K5VI8 in Cmmm by r2SCAN+U+rVV10 → closest V–I contact distance 2.79 Å, closest K–I contact distance 3.43 Å